DFT results

Crystal; Case; Theory; Remark; Result
low-density a-InGaZnO4 model with ρ = 5.53 g·cm⁻³; "In atom (bonded to 5 O; to 6 O without the defect; 2.74 Å from the defect) at interstitial H (charge -1; as H on metal; nearest metals In at 1.7 Å, Zn at 2.7 Å, In at 2.7 Å, Zn at 3.9 Å and Ga at 3.9 Å)"; r2SCAN meta-GGA; "such values missed their lab check, which had only other elements; a learned potential made the glass; usually not the lowest form at this charge; includes a lasting rearrangement of the glass; the sign means little, as η is near 1"; "¹¹⁵In quadrupolar coupling constant C_Q -198 MHz; asymmetry parameter of the nuclear quadrupole interaction 0.96"
amorphous-phase In2O3; In atom (bonded to 6 O at 2.10 to 2.36 Å), undefected host, quenched structure no. 2; HSE06 on r2SCAN geometries; "such values missed their lab check, which had only other elements; a learned potential made the glass"; ¹¹⁵In quadrupolar coupling constant C_Q -166 MHz
amorphous phase of In-Ga-Zn-O with 10:1:1 cation stoichiometry; In atom (bonded to 5 O at 2.00 to 2.17 Å), undefected host, quenched structure no. 1; HSE06 on r2SCAN geometries; "such values missed their lab check, which had only other elements; a learned potential made the glass; the sign means little, as η is near 1"; ¹¹⁵In quadrupolar coupling constant C_Q -209 MHz
amorphous In-Ga oxide (In:Ga = 3:1); "In atom (neighbours O at 2.07, 2.07, 2.12, 2.18 and 2.34 Å; nearest metal In at 3.08 Å; 3.35 Å from the defect) at interstitial H (charge +1; as a hydroxyl; nearest metals Ga at 2.3 Å, In at 2.6 Å, In at 2.8 Å, In at 3.0 Å and In at 3.0 Å)"; LAK on r2SCAN geometries; "such values missed their lab check, which had only other elements; a learned potential made the glass"; "¹¹⁵In quadrupolar coupling constant C_Q -176 MHz; asymmetry parameter of the nuclear quadrupole interaction 0.53"
a-In-Ga-O (cation ratio In:Ga = 2:1); "In atom (bonded to 6 O; 2.48 Å from the defect) at interstitial H (charge -1; as H on metal; nearest metals In at 1.8 Å, In at 2.2 Å, In at 2.5 Å, In at 3.0 Å and In at 3.2 Å)"; LAK on r2SCAN geometries; "such values missed their lab check, which had only other elements; a learned potential made the glass; usually not the lowest form at this charge; includes a lasting rearrangement of the glass; the sign means little, as η is near 1"; ¹¹⁵In quadrupolar coupling constant C_Q -302 MHz
amorphous phase of In-Ga-Zn-O with 4:2:3 cation stoichiometry; In atom (bonded to 5 O at 2.09 to 2.18 Å), undefected host, quenched structure no. 1; r2SCAN meta-GGA; "such values missed their lab check, which had only other elements; a learned potential made the glass"; "¹¹⁵In quadrupolar coupling constant C_Q 202 MHz; asymmetry parameter of the nuclear quadrupole interaction 0.17"
amorphous phase of In-Ga-Zn-O with 2:1:1 cation stoichiometry; "In atom (bonded to 6 O; to 5 O without the defect; 2.83 Å from the defect) at interstitial H (charge -1; as a hydroxyl; nearest metals Zn at 2.5 Å, Ga at 2.8 Å, In at 2.8 Å, In at 3.0 Å and In at 3.0 Å)"; HSE06 on r2SCAN geometries; "such values missed their lab check, which had only other elements; a learned potential made the glass; it may ionize in a larger cell; metals trap two of the electrons, and in HSE06 such forms are almost never as stable as charge +1"; ¹¹⁵In quadrupolar coupling constant C_Q -133 MHz
amorphous In-Ga-Zn oxide (In:Ga:Zn = 5:1:3); "In atom (bonded to 5 O; 3.01 Å from the defect) at interstitial H (charge -1; as a hydroxyl; nearest metals Ga at 2.4 Å, In at 2.4 Å, In at 2.7 Å, Ga at 2.9 Å and In at 2.9 Å)"; LAK on r2SCAN geometries; "such values missed their lab check, which had only other elements; a learned potential made the glass; the structure isn't a minimum in HSE06; metals trap two of the electrons, and in HSE06 such forms are almost never as stable as charge +1; includes a lasting rearrangement of the glass"; ¹¹⁵In quadrupolar coupling constant C_Q 151 MHz
a-In-Zn-O (cation ratio In:Zn = 1:2); "In atom (bonded to 6 O; 3.99 Å from the defect) at interstitial H (charge -1; as H on metal; nearest metals In at 1.9 Å, In at 1.9 Å, In at 3.1 Å, Zn at 3.1 Å and Zn at 3.2 Å)"; LAK on r2SCAN geometries; "such values missed their lab check, which had only other elements; a learned potential made the glass; usually not the lowest form at this charge"; ¹¹⁵In quadrupolar coupling constant C_Q 324 MHz
amorphous In-Ga-Zn oxide (In:Ga:Zn = 3:1:2); "In atom (bonded to 5 O and 1 H; to 5 O without the defect; 1.96 Å from the defect) at interstitial H (charge -1; as H on metal; nearest metals In at 1.8 Å, In at 2.0 Å, In at 2.8 Å, In at 3.0 Å and In at 3.4 Å)"; LAK on r2SCAN geometries; "such values missed their lab check, which had only other elements; a learned potential made the glass; usually not the lowest form at this charge; includes a lasting rearrangement of the glass"; ¹¹⁵In quadrupolar coupling constant C_Q 257 MHz